Simulation summary

Compound  Space group  Case  Functional  E_vac − EF [eV]  observed
AgNiTi₄ (110)  P4/mmm, No. 123  non-spin-polarized  DFT-r2SCAN  3.92  -
Zn₃Y₄Li (100)  I4/mmm, No. 139  -  DFT-r2SCAN  3.52  -
RuNiLu (013)  Imma, No. 74  non-spin-polarized  DFT-r2SCAN  4.02  -
Heusler GaNbCo₂ (110)  -  -  DFT-r2SCAN  4.43  -
Al₃Pd₂U (112̄1)  P6/mmm, No. 191  -  DFT-r2SCAN  4.05  -
ZrAsSe (010)  Immm, No. 71  -  r2SCAN+rVV10  5.04  -
PdRh₃ (203)  P4/mmm, No. 123  -  DFT-r2SCAN  5.00  -
MnP-type NiSi (011)  Pnma, No. 62  non-spin-polarized  DFT-r2SCAN  4.80  NiSi (Pnma): work function 4.84 eV (approximate value)
FeMo₅Ta₆ (101)  Immm, No. 71  -  DFT-r2SCAN  4.08  -
CuIrSc (211)  Imma, No. 74  -  DFT-r2SCAN  4.02  -
Co₃Y₂Si (101̄1)  R3̄m, No. 166  non-spin-polarized  DFT-PBEsol  3.07  -
β-V₂N (101̄1)  P3̄1m, No. 162  -  DFT-r2SCAN  3.38  -
Nb₃Ho₂Si₄ (010)  Pnma, No. 62  -  DFT-r2SCAN  4.53  -
TlY₃ (101̄1)  P6₃/mmc, No. 194  -  DFT-r2SCAN  3.04  -
ScZr2Sb  I-4  (001) surface  r2SCAN+rVV10  3.60  -
Tm3Mg2Al  P-3m1  (01-11) surface  DFT-r2SCAN  3.36  -
CdPtPd₂ (001)  Cmmm, No. 65  -  DFT-r2SCAN  4.50  -
Al₁₃Rh₄ (112̄)  C2/m, No. 12  -  DFT-r2SCAN  4.45  -
ErPr₂Si₂ (110)  P4/mbm, No. 127  -  DFT-r2SCAN  2.79  -
TaHf₂Si₂ (111)  P4/mbm, No. 127  -  DFT-r2SCAN  4.25  -
BiPtS  P213  (110) surface  DFT-r2SCAN  4.95  -
Zr₃Ge (111)  P4₂/n, No. 86  -  DFT-r2SCAN  3.82  -
MgNiIr  Imma  (121) surface  r2SCAN+rVV10  4.46  -
Pd₃P (010)  Pnma, No. 62  -  DFT-r2SCAN  4.46  -